Computed values

Within r2SCAN+rVV10, triclinic C10H10CaO8S2 (P-1) is found to have an average electron effective mass of 2.40 mₑ.